When an O atom (bonded to 3 Al at 1.73 to 1.89 Å; 2.9 Å from the defect's centre; 3.2 Å into the amorphous Al2O3 from the interface) at an O vacancy with added N (charge -1; 5.3 Å into the amorphous Al2O3 from the interface) in a stack of amorphous Al2O3 on amorphous In3GaZn2O8 is calculated with HSE06 ΔSCF (remark: atoms' shifts narrowly missed their lab check; one small model of the interface), the oxygen 1s binding energy minus its average over the interior of the amorphous Al2O3 lacking the defect is -0.75 eV.
When W_Si at the C-core 90° Shockley partial in the basal plane of SiC in P63mc, #186 (4H polytype, Burgers vector 1/3⟨1-100⟩, line along ⟨11-20⟩, glide plane (0001), core structure: glide set, with the double-period reconstruction, one defect per 12.3 Å of line) is calculated with HSE06 on r2SCAN geometries (remark: not checked against measurements), the charge transition level ε(0/-1) in the bulk, relative to the VBM is 3.13 eV.
We ran r2SCAN+rVV10//rev-vdW-DF2 on atomic H adsorbed on Mo(321) precovered with 2.4 (Cp) per nm² (1.67 nm² cell) (remark: the same calculation in rev-vdW-DF2 missed its lab check on clean surfaces; the layer has a lower arrangement that the search missed) and found that its formation energy relative to H2(g) is -0.80 eV.
When an aluminum–sodium defect pair (Al_{Zn}–Na_{Zn}) in wurtzite ZnO in P63mc, #186 (charge 0, C1 symmetry, local vibrational mode: the 3rd highest of 7) is calculated with PBEsol at r2SCAN's lattice (remark: its lab check passed, but had no case like this), the harmonic vibrational frequency is 654 cm^-1.
When the gas-phase dissociation NbCl5(SMe2)⁺ (in loosely held pieces) → NbCl5 + Me2S⁺ is calculated with ωB97M-V//ωB97X-D3(BJ) (remark: not checked against measurements; DFT may falsely share the charge between the ion's pieces), the 0 K dissociation energy is 0.59 eV.
We ran DFT-PBEsol on perovskite CaTiO3 with 1 Na for Ca and 1 F for O in 8 formula units (lowest arrangement found, stress-free, space group Pm) (remark: not checked against measurements) and found that its frequency of the lowest optical mode at Γ in the 40-atom cell without LO-TO splitting is 49 cm^-1 and its maximum optical phonon frequency at Γ (40-atom cell, LO–TO splitting neglected) is 808 cm^-1.
We ran DFT-HSE06 on a nitrogen–hydrogen defect pair (N_{O}–H_{i}) in cubic Y2O3 (charge -1, spin 1/2, about C1 symmetry, nucleus: Y with 6 O at 2.27 to 2.35 Å, 3.76 Å from the atom with the most spin) (remark: this charge is never the stable one) and found that its atomic spin population (Voronoi partitioning) is 0.136 electrons, its Ns↑ − Ns↓ in the atom's PAW sphere is 0.008 electrons, its Np↑ − Np↓ in the atom's PAW sphere is 0.014 electrons, its d-orbital spin population in the atom's PAW sphere is 0.073 electrons and its Nf↑ − Nf↓ in the atom's PAW sphere is 0.003 electrons.
When a Si vacancy near the interface of nitrided SiO2 on the polar faces of 4H-SiC (3.8 Å into the 4H-SiC from interface 2, the C face, (000-1), of 4H-SiC against nitrided SiO2, at a site bonded to 4 C, Fermi level at the VBM of 4H-SiC, against Si) is calculated with DFT-r2SCAN (remark: one site in one model; the defect moves or rebonds away from this site; its rebonding leaves an atom further out short of a bond; not checked against measurements), the E_form(q = +2) is 4.70 eV and the E_form(q = +1) is 5.55 eV.